Calculated properties

| compound | symmetry | case | method | HSE06 lattice thermal conductivity κ_lat in the c direction at 300 K from the phonon Boltzmann equation [W/mK] |
|---|---|---|---|---|
| Mg3CdTe4 | P-43m, cubic | temperature: 300 | HSE06 | 7.74 |
| Sr2OTe | P4/nmm | temperature: 300 | HSE06 | 2.72 |
| CuGa2AsSe2 | I-4m2, tetragonal | temperature: 300, grain: 1 | HSE06 | 6.15 |
| BaTa2O3(PO4)2 | R-3c, rhombohedral | temperature: 300 | HSE06 | 0.91 |
| ZnCo2S4 | Fd-3m, cubic | temperature: 300 | HSE06 | 30.76 |
| NaSb3O4Br2 | Amm2 | temperature: 300 | HSE06 | 0.79 |
| Lu2Hf2O7 | C2/m, monoclinic | temperature: 300 | HSE06 | 5.33 |
| AgPtAsS2 | Cmc21 | temperature: 300 | HSE06 | 2.28 |